DFT results

| Crystal | Space group | Case | Functional | Result |
|---|---|---|---|---|
| zinc-blende gallium arsenide | No. 216 | vacancy–B defect pair (VGa–BGa), charge -2, spin 1/2, about Cs symmetry | HSE | total arsenic spin population 0.88 electrons; total boron spin population 0.01 electrons; total gallium spin population 0.11 electrons |
| α-gallium nitride | - | B–As defect pair (BGa–AsN), charge +1, spin 1/2, about Cs symmetry | r2SCAN on HSE06 geometries | total arsenic spin population 0.34 electrons; total boron spin population 0.06 electrons; total gallium spin population 0.06 electrons; total nitrogen spin population 0.54 electrons |